Computed values

MoSeTe, 2D sheet | DFT (PBE) (remark: doubtful) | E_vac − E_CBM 4.0 eV
Bi2Sb2Te3Se3, 2D sheet, -0.8% biaxial strain in its plane | DFT (LDA) | E_vac − E_CBM 4.9 eV
ZrTiS6, 2D sheet | hybrid DFT (HSE06) (remark: doubtful) | E_vac − E_CBM 4.9 eV
GaSe, 2D sheet | DFT (r2SCAN) | E_vac − E_CBM 3.6 eV
ScSbTe3, sheet | DFT (LDA) | E_vac − E_CBM 5.1 eV
Zr3GeSSe7, 2D sheet | PW91 (remark: doubtful) | E_vac − E_CBM 5.8 eV
BaIn2Te4, sheet | DFT (r2SCAN) | E_vac − E_CBM 5.1 eV
Bi2Te3, 2D sheet, -0.5% biaxial strain in its plane | PBE0@PBE | E_vac − E_CBM 3.8 eV
MoS2, 2D sheet, +4% biaxial strain in its plane | hybrid DFT (HSE06) | E_vac − E_CBM 4.7 eV
Mg2SnBr6, 2D sheet, -1.6% biaxial strain in its plane | DFT (PBEsol) | E_vac − E_CBM 3.4 eV
AuBr, 2D sheet | hybrid DFT (HSE06) | E_vac − E_CBM 5.4 eV
SnCl2, 2D sheet | DFT (PBE) | E_vac − E_CBM 4.4 eV